Computed values

| Crystal | Symmetry | Case | Functional | Calculated E_gap [eV] | experiment |
|---|---|---|---|---|---|
| orthorhombic ScTaGa2 | No. 25 | - | PBE | 0.00 | - |
| Sr2NbTiO6 | P4/mmm | - | PBE | 0.00 | - |
| trigonal MgAl2CGe | No. 156 | at 6 gigapascals | PBEsol | 0.00 | - |
| orthorhombic Pb2ZrSnO6 | No. 25 | - | PBE | 2.72 | - |
| YLuSi2O7 | C2 | - | PBE | 5.03 | - |
| VS2 | - | sheet, +2.4% biaxial strain in its plane | PW91 | 0.00 | - |
| cubic BaTaO3 | No. 221 | under biaxial strain of -3% in the (001) plane | WC | 0.00 | - |
| BiSbS3 | - | sheet, on the lattice of BiSbSe3 | PBE | 0.59 | - |
| trigonal HfSSe | No. 156 | P3m1-ordered, unlike-pair fraction 38% | HSEsol | 0.80 | - |
| orthorhombic yttrium orthotantalate | No. 36 | at 10 gigapascals | r2SCAN | 4.18 | YTaO4 (phase not stated) at ambient pressure: optical gap 5.0 eV (luminescence excitation spectrum) |
| LaCuOTe | P4/nmm | - | HSE06+D3(BJ) | 2.17 | band gap 2.3 eV (ZrCuSiAs type, direct) |
| Na3TaSb2O9 | P-3m1 | - | PBE0@PBE | 4.62 | - |
| trigonal Hg4SSe2Te | No. 156 | - | HSE06 | 0.00 | - |
| orthorhombic AlB3N4 | No. 44 | at 6 gigapascals | GLLB-SC | 3.98 | - |
| tetragonal ScBiAl2O6 | No. 123 | - | GW (G0W0@PBEsol) | 3.76 | - |
| cubic Tl2TeCl6 | No. 225 | - | PBE | 2.25 | - |